PET-OMat-S (machine-learned potential) run on Pd5Ag2Cu2Sn3 (Imm2), -2.4% uniaxial strain along [001] finished: mean atomic volume = 17 A^3/atom
r2SCAN+D3(BJ) run on ordered Hf0.5Zr0.25Ti0.25Se2 (P2, monoclinic), +1.6% equibiaxial strain in (100), other strain components zero finished: E_strained − E_unstrained = 5.345 meV/atom, average in-plane normal stress (+ tensile, − compressive) = 2.251 GPa